Relaxed structures from a DFT study of Ga on Ti's site next to Ga on Ti's site in TiO2 (P42/mnm)

They can include metastable forms, forms that only their symmetry keeps from distorting, and reference structures, such as a clean host or a free molecule. Many lattices were held, and may come from another functional. Learned potentials proposed many of the starting structures, and made any amorphous part.

A supercell with the defect (2 Ga, 96 O and 46 Ti atoms, charge -2), relaxed in r2SCAN:
144
Lattice="0 9.1924 8.8595 9.1924 0 -8.8595 0 9.1924 -8.8595" pbc="T T T"
O 7.783 7.783 -14.763
Ga 9.189 9.19 -14.78
O 5.493 8.295 -13.288
O 8.283 10.102 -13.271
Ti 6.941 11.463 -13.294
O 7.789 7.79 -11.81
Ti 4.6 9.194 -11.812
Ti 9.182 9.186 -11.823
O 5.99 10.592 -11.807
O 7.793 12.396 -11.804
O 8.292 5.495 -10.338
Ti 6.882 6.882 -10.349
O 5.494 8.292 -10.336
O 3.7 10.089 -10.337
O 8.291 10.091 -10.335
Ti 6.868 11.507 -10.339
O 5.497 12.887 -10.334
O 8.297 14.685 -10.337
O 7.797 3.2 -8.868
Ti 9.187 4.595 -8.86
O 5.999 6 -8.86
O 3.198 7.795 -8.866
O 7.792 7.793 -8.86
Ti 4.585 9.183 -8.86
O 5.993 10.588 -8.858
O 7.794 12.389 -8.858
Ti 4.596 4.594 -8.828
Ga 0.002 9.194 -8.846
O 8.278 0.915 -7.384
Ti 6.976 2.225 -7.384
O 5.492 3.701 -7.383
O 3.7 5.491 -7.383
O 8.292 5.498 -7.384
Ti 6.899 6.906 -7.385
Ti 2.216 6.967 -7.383
O 0.913 8.277 -7.383
O 5.493 8.293 -7.383
O 3.701 10.088 -7.383
O 8.291 10.092 -7.383
Ti 2.268 11.466 -7.383
Ti 6.899 11.474 -7.383
O 5.495 12.887 -7.383
O 8.297 14.68 -7.384
Ti 6.922 16.111 -7.383
O 5.994 1.397 -5.9
O 3.193 3.192 -5.906
O 7.798 3.202 -5.901
Ti 4.598 4.6 -5.939
O 1.394 5.992 -5.899
O 6 6.001 -5.907
O 3.199 7.797 -5.9
O 7.794 7.795 -5.907
Ti 4.588 9.19 -5.906
Ti 9.191 9.193 -5.887
O 1.405 10.599 -5.905
O 5.993 10.589 -5.907
O 3.195 12.389 -5.904
O 7.795 12.39 -5.908
Ti 4.588 13.78 -5.904
O 5.994 15.185 -5.907
Ti 6.899 16.089 -4.456
O 3.699 0.899 -4.429
Ti 2.31 2.308 -4.418
O 0.899 3.697 -4.429
O 5.496 3.699 -4.428
O 3.698 5.495 -4.429
O 8.294 5.496 -4.429
Ti 2.26 6.937 -4.434
Ti 6.884 6.888 -4.42
O 0.908 8.283 -4.411
O 5.494 8.294 -4.43
O 3.698 10.088 -4.429
O 8.294 10.092 -4.431
Ti 2.276 11.473 -4.448
Ti 6.876 11.513 -4.428
O 0.895 12.892 -4.43
O 5.496 12.887 -4.432
O 3.696 14.689 -4.432
O 8.295 14.684 -4.43
Ti 2.33 16.074 -4.427
O 3.198 3.198 -2.952
Ti 0.001 4.596 -2.954
Ti 4.598 4.6 -3.008
O 5.997 5.997 -2.952
O 7.792 7.792 -2.958
Ti 4.597 9.192 -2.953
O 5.989 10.591 -2.961
O 3.195 12.387 -2.955
O 7.793 12.395 -2.96
Ti 0.004 13.791 -2.954
O 1.4 15.181 -2.962
O 5.994 15.186 -2.955
O 3.204 16.986 -2.959
O 1.399 5.989 -2.946
O 3.203 7.793 -2.946
O 1.399 10.592 -2.949
Ti 4.593 13.783 -2.9
Ti 2.293 2.293 -1.452
O 0.897 3.701 -1.477
O 3.695 5.498 -1.475
Ti 2.317 6.872 -1.479
Ti 6.914 6.91 -1.459
O 0.898 8.292 -1.476
O 5.494 8.296 -1.478
O 3.697 10.091 -1.477
O 8.283 10.101 -1.495
Ti 6.932 11.448 -1.473
Ti 2.308 11.496 -1.488
O 0.899 12.888 -1.478
O 5.494 12.888 -1.478
O 3.696 14.686 -1.478
Ti 2.256 16.118 -1.472
O 0.909 17.474 -1.495
O 1.409 1.41 -0.003
O 3.197 3.198 0
Ti 4.603 4.603 -0.004
O 1.397 5.995 0.002
O 5.996 5.995 -0.004
O 3.198 7.795 0.001
O 7.785 7.784 -0.001
Ti 0.002 9.192 -0.018
Ti 4.603 9.195 0
O 1.398 10.59 0.001
O 5.993 10.588 -0.007
O 3.191 12.383 0
Ti -0.001 13.781 -0.001
O 1.395 15.183 -0.007
O 0.894 3.704 1.476
O 3.696 5.497 1.476
Ti 2.291 6.908 1.477
O 0.901 8.292 1.476
O 5.491 8.297 1.477
O 3.698 10.092 1.476
Ti 2.294 11.482 1.479
O 0.9 12.888 1.476
Ti 0.001 4.606 2.952
O 1.398 5.996 2.952
O 3.199 7.797 2.952
Ti 4.609 9.205 2.954
O 1.399 10.591 2.953
Ti 0.004 13.79 2.952
O 0.901 8.294 4.428
Ti 0.009 9.197 5.917
O 1.402 10.594 5.903
